Computed values

When TiCpCl adsorbed on Si-terminated C49-TiSi2(021) (axes a < c < b) is calculated with rev-vdW-DF2 (remark: the surface itself rearranges), the shortest bond from adsorbate Ti to surface Si is 2.44 Å, the shortest bond from adsorbate Ti to surface Ti is 3.33 Å, the shortest bond from adsorbate Cl to surface Ti is 2.58 Å, the longest Ti-C bond length within the adsorbate is 2.37 Å, the C-C bond length within the adsorbate is 1.42 Å and the Ti-Cl bond length within the adsorbate is 2.33 Å.